Formula; Symmetry; System; Method; Remark; Result; experiment
AlVO3; R-3, No. 148; -; r2SCAN+U; -; "free energy of adsorbed OH -0.19 eV; overpotential of oxygen evolution 1.59 V; free energy of the step from OH to O 0.23 eV"; -
Ca4Al2Sb2Te3; R-3m, No. 166; -; r2SCAN+rVV10; -; "density 4.21 g/cm³; energy above competing phases 30 meV/atom; cohesive energy 3.95 eV/atom"; -
ThAgZn (10-12); P63/mmc, No. 194; -; r²SCAN; -; surface energy 1.11 J/m²; -
Na7AgSi8O8N8; P1; -; r2SCAN+rVV10; -; energy of formation -1.87 eV per atom; -
Li2ZnF4; P4122, No. 91; -; HSE06; -; calculated least direct gap 7.74 eV; -
TaSi4N7; F-43m, No. 216; -; HSE06; -; calculated band gap 3.03 eV; -
TbNi2Ge2; I4/mmm, No. 139; -; r²SCAN; -; "density 8.80 g/cm³; energy above competing phases -44 meV/atom; states at Fermi level 0.61 per eV per atom"; -
Ti2NiPt; Pmmn, No. 59; -; r²SCAN; -; "density 10.06 g/cm³; energy above competing phases 38 meV/atom; cohesive energy 5.62 eV/atom; states at Fermi level 0.76 per eV per atom"; -
InAlOTe2; Cm, No. 8; -; r2SCAN+rVV10; -; "shear modulus 11 GPa; Young's modulus 27 GPa"; -
MgZr4O9; C2/m; interstitial Cu; the study of a defect (r2SCAN, against HSE06's band edges); -; "defect's formation energy in mid-gap, under the growth that favours it 1.39 eV; mid-gap cost of interstitial Cu from its element 1.39 eV"; -
EuSi62S (10-11); R3m, No. 160; -; r²SCAN; -; surface energy 1.20 J/m²; -
RhCu9Al8; P-3m1, No. 164; -; r²SCAN; -; bulk modulus 148 GPa; -
Lu12Zr11PO41N; Cm; -; r²SCAN; -; energy of formation -3.57 eV per atom; -
RbMo2O4F5; Imm2, No. 44; -; HSE06+D3; -; "calculated least direct gap 5.55 eV; calculated band gap with spin-orbit coupling 4.54 eV; density 3.92 g/cm³; energy above competing phases 5 meV/atom"; -
TaW3; Pm-3n; -; r²SCAN; -; net moment 0.00 μB per atom; -
CaMoO3; Pnma; no spin; r²SCAN; -; "density 5.21 g/cm³; cohesive energy 5.82 eV/atom; states at Fermi level 0.504 per eV per atom"; CaMoO3 (perovskite type, Pnma): density 5.171 g/cm³ (X-ray cell volume)
BaW32Al4Ge4B32; Cmmm; -; r²SCAN; -; volume 11.5 Å³ per atom; -
AlMo(PO4)3; R-3, No. 148; -; r²SCAN; -; "density 3.09 g/cm³; energy above competing phases 10 meV/atom; cohesive energy 5.58 eV/atom"; -
Ti7Pd11In2; Imm2, No. 44; -; r²SCAN; the magnetic order is undecided; "largest atomic moment 0.83 μB; magnetisation 0.06 T; size of the spin polarisation at Fermi level 3 %; lead of parallel spins over the best other order -2 meV per magnetic atom"; -
cesium nitrate; Pa-3, No. 205; -; r²SCAN; -; calculated band gap 3.92 eV; -
Cu2HgIn2S5; Cm, No. 8; -; HSE06; -; "calculated least direct gap 0.75 eV; calculated band gap with spin-orbit coupling 0.74 eV"; -
Sr7EuAg8(AsO4)8; Cm, No. 8; -; r²SCAN; -; "density 5.46 g/cm³; energy above competing phases 51 meV/atom; cohesive energy 4.52 eV/atom"; -
Ca5Pt2; R-3m, No. 166; -; r²SCAN; -; net moment 0.00 μB per atom; -
LiAg2SbSeS3; Cm; -; r2SCAN+rVV10; -; "shear modulus 11 GPa; Young's modulus 30 GPa"; -
24R-silicon carbide; -; -; derived from HSE06, and from the study of doping limits (r2SCAN, against HSE06's band edges); -; span between the two doping limits 5.08 eV; -
Ta4Co6Rh5Ir; I-4m2; (111) surface; r²SCAN; -; surface energy 2.46 J/m²; -
Fe3Co2Al3; R3m, No. 160; -; r²SCAN; -; "shear modulus 84 GPa; Young's modulus 216 GPa"; -
molybdenum sulfide selenide; P-6m2, No. 187; -; r²SCAN; -; "shear modulus 26 GPa; Young's modulus 63 GPa"; -
NdMgSi2; I41/amd, No. 141; -; r²SCAN; 4f moments left out; net moment 0.00 μB per atom; -
Li4Sc7Zr10N19; P-3m1, No. 164; -; r²SCAN; -; net moment 0.00 μB per atom; -
HgCd2O3; R-3m, No. 166; V(O)× center; r²SCAN; -; change of the net moment by a vacancy 0.00 μB; -
RbWO3; Pm-3m, No. 221; -; r²SCAN; -; "mean surface energy of the equilibrium shape 0.85 J/m²; flatness of the equilibrium shape 1; elongation of the equilibrium shape 1; sphericity of the equilibrium shape 0.97; formation energy of a 5 nm particle -2.138 eV per atom"; -